Computed values

Task: estimate the harmonic transition-state theory on optB88-vdW//rev-vdW-DF2 result for the reaction Pt(acac)2* + H* → Pt(acac)* + Hacac* on Si-terminated PtSi(011) (axes b < a < c) (Hacac: acetylacetone (enol), acac: acetylacetonate) (remark: the same calculation in rev-vdW-DF2 missed its lab check on barriers; a much lower path may exist; DFT didn't follow the whole path).
Answer: log10 k$_{fwd}$ (s⁻¹ per site, unit coverages) at 200 °C -2.1, log10 k$_{fwd}$ (s⁻¹ per site, unit coverages) at 300 °C 0.3, log10 k$_{fwd}$ (s⁻¹ per site, unit coverages) at 400 °C 1.9 and base-10 logarithm of the per-site reverse rate constant in s⁻¹ at 300 °C and unit coverages -19.1

Q: What does harmonic transition-state theory on r²SCAN+rVV10//rev-vdW-DF2 give for the loss of one H atom from adsorbed AlH$_3$F to the Al/Ir-terminated IrAl(110) surface, leaving AlH$_2$F* and H* (remark: the same calculation in rev-vdW-DF2 missed its lab check on barriers; the barrier may be too low, as DFT didn't follow the whole path)?
A: The base-10 logarithm of the forward reaction rate constant in s⁻¹ at 200 °C is 11.4, the base-10 logarithm of the forward reaction rate constant in s⁻¹ at 300 °C is 11.7 and the base-10 logarithm of the forward reaction rate constant in s⁻¹ at 400 °C is 12.0.

Q: What does ωB97X-D3(BJ) give for gaseous MoCp2Me⁺ (triplet, cation of: bis(cyclopentadienyl)(methyl)molybdenum) (remark: a ground state's spin is unsure)?
A: The center-to-ligand d$_{min}$(Mo–C) is 2.182 Å, the longest Mo–C distance from the central atom to a ligand is 2.331 Å, the smallest C–Mo–Cp bond angle is 106 degrees, the widest angle at molybdenum between carbon and a cyclopentadienyl ring centroid is 107 degrees and the centroid–Mo–centroid angle of the Cp rings is 147 degrees.

Task: estimate the PBEsol on rescaled r²SCAN geometries result for interstitial fluorine (F$_{\mathrm{i}}$) in tetragonal Ru$_2$Al$_3$ [I4/mmm] (most stable position, F coordination: 3 Al + 1 Ru, F precursor: HF, by-product: H$_2$) (remark: not checked against measurements).
Answer: E$_{sol}$ (no ZPE) 2.61 eV and ZPE-corrected solution energy (ZPE from r2SCAN) 2.55 eV

Task: estimate the HSE06 on r²SCAN+rVV10 geometries result for planar-constrained hexagonal h-AlN with 16.7% of the cations replaced by Sc (fully relaxed, single Al$_{40}$Sc$_8$N$_{48}$ SQS) (remark: not checked against measurements).
Answer: VBM relative to wurtzite, aligned at the anions 1.32 eV and conduction band minimum relative to that of the wurtzite phase, anion-aligned -0.38 eV

Q: What does PBEsol (partly with r²SCAN force constants) + T-matrix and Boltzmann transport give for Sb on Zr's site in monoclinic ZrO2 [P21/c] (charge +1, no free-carrier scattering, 1e20 defects/cm³) (remark: the same calculation in r2SCAN missed its lab check on dopants that give free carriers; the host's anharmonic force constants fit less well than usual)?
A: The average phonon-defect relaxation rate 1/τ at 1.5 THz, mass mismatch only is 0.066 ns⁻¹, the average phonon-defect relaxation rate 1/τ at 2 THz, mass mismatch only is 0.24 ns⁻¹, the average phonon-defect relaxation rate 1/τ at 3 THz, mass mismatch only is 2.3 ns⁻¹, the average phonon-defect relaxation rate 1/τ at 4 THz, mass mismatch only is 7.7 ns⁻¹, the average phonon-defect relaxation rate 1/τ at 6 THz, mass mismatch only is 7.7 ns⁻¹ and the average phonon-defect relaxation rate 1/τ at 8 THz, mass mismatch only is 9.0 ns⁻¹.

Q: What does transition-state theory on r²SCAN+rVV10 give for MoO2Cl2 adsorbed on a full inhibitor layer of trichloro(propyl)silane (bound by Si(nPr)Cl3 + H* → SiC3H7Cl2* + HCl; 2.7 per nm²), less one molecule per cell, on amorphous Al2O3 with 7.2 OH per nm² (1.11 nm² cell) (remark: not checked against measurements; one patch of a glass that a learned potential made; the slab has a lower form; with estimated vibrations)?
A: The activation energy for molecular desorption from the Arrhenius equation at 400 °C is 1.14 eV, the log10(ν$_{des}$ / s⁻¹) for desorption of the intact molecule at 400 °C is 18.3, the log10 of the first-order rate constant for molecular desorption in s⁻¹ at 250 °C is 7.4, the log10 of the first-order rate constant for molecular desorption in s⁻¹ at 400 °C is 9.8 and the log10 of the first-order rate constant for molecular desorption in s⁻¹ at 550 °C is 11.4.

Task: estimate the harmonic transition-state theory on r²SCAN+rVV10//rev-vdW-DF2 result for the reaction dmpd* → CH3C(CH)CHC(CH2)CH3* + H* on Ru(0001) (dmpd: 2,4-dimethylpentadienyl) (remark: the same calculation in rev-vdW-DF2 missed its lab check on barriers).
Answer: base-10 logarithm of the forward reaction rate constant in s⁻¹ at 200 °C 11.1, base-10 logarithm of the forward reaction rate constant in s⁻¹ at 300 °C 11.5, base-10 logarithm of the forward reaction rate constant in s⁻¹ at 400 °C 11.7 and base-10 logarithm of the per-site reverse rate constant in s⁻¹ at 300 °C and unit coverages 7.0

Task: estimate the a collision-limit estimate on ωB97M-V//PBE0-D3(BJ) result for the gas-phase reaction SeMe(NEt2) → SeMe + NEt2 (remark: not checked against measurements).
Answer: log10 of the upper limit to the high-pressure-limit rate constant (s⁻¹) at 200 °C -2.0, log10 of the upper limit to the high-pressure-limit rate constant (s⁻¹) at 300 °C 1.6 and log10 of the upper limit to the high-pressure-limit rate constant (s⁻¹) at 400 °C 4.2

Task: estimate the DFT-HSE06 result for interstitial chlorine (Cl$_{\mathrm{i}}$) in wurtzite beryllium oxide (chemical potentials referenced to the elemental phases) (remark: a lower state may be missing; the guest may have taken a host atom's site; not checked against measurements).
Answer: formation energy with the Fermi level at midgap 9.70 eV, q minimizing the formation energy E$_f$(q) at E$_F$ = E$_g$/2 above the VBM 1 e, formation energy at the VBM for charge state +1 4.92 eV and formation energy at the VBM for charge state -1 14.52 eV

Task: estimate the DFT-r2SCAN result for sodium diffusing by the vacancy mechanism in cubic tungsten (W) [Im$\bar{3}$m] (on the W sublattice, in a pair with one W vacancy).
Answer: net Bader charge of the Na atom in the transition state 0.72 e, magnetic moment of Na at the transition state 0.0 Bohr magnetons, defect relaxation volume in the saddle-point configuration -2.7 Å^3 and nearest sodium-tungsten distance at the transition state 2.74 Å

Q: What does r²SCAN+rVV10 give for the reaction Ge2H6 → GeH2(GeH3)* + H* on bare Si(100) in the p(2×2) buckled-dimer reconstruction (1.18 nm² supercell)?
A: The d_Ge-Si (new bond, product state) is 2.39 Å and the d_H-Si (new bond, product state) is 1.50 Å.

Q: What does HSE06 on r²SCAN+rVV10 geometries give for planar-constrained hexagonal h-GaN with 4.17% of the cations replaced by Ca and 4.17% by Si (fully relaxed, single Ga$_{44}$Ca$_2$Si$_2$N$_{48}$ SQS) (remark: not checked against measurements)?
A: The VBM relative to wurtzite, aligned at the anions is 0.49 eV and the conduction band minimum relative to that of the wurtzite phase, anion-aligned is -0.06 eV.

Task: estimate the r²SCAN+rVV10 result for HfO$_2$ in the antipolar Pbca structure, dual-substituted on the cation sublattice with 6.25% Sc and 6.25% Ta (fully relaxed, single Hf$_{28}$Sc$_2$Ta$_2$O$_{64}$ SQS).
Answer: volume per cation 32.67 Å^3

Task: estimate the optB88-vdW//rev-vdW-DF2 result for the Cu(111)-mediated cleavage SiHN(C(CH$_3$)(NCH(CH$_3$)$_2$))(CH(CH$_3$)$_2$)_ads → iPr-amd_ads + SiH_ads (iPr-amd: N,N'-diisopropylacetamidinate) (remark: not checked against measurements).
Answer: reaction energy for separately adsorbed reactants and products 0.32 eV

Q: What does LAK on r²SCAN geometries give for an O atom (bonded to 3 Ga; 2.55 Å from the defect) at interstitial H (charge +1; as a hydroxyl; nearest metals Ga at 2.4 Å, Ga at 2.5 Å, Ga at 2.6 Å, Ga at 2.6 Å and Ga at 2.7 Å) in amorphous Ga$_2$O$_3$ (remark: such values missed their lab check; a learned potential made the glass)?
A: The ¹⁷O quadrupolar coupling constant C_Q is 6.52 MHz.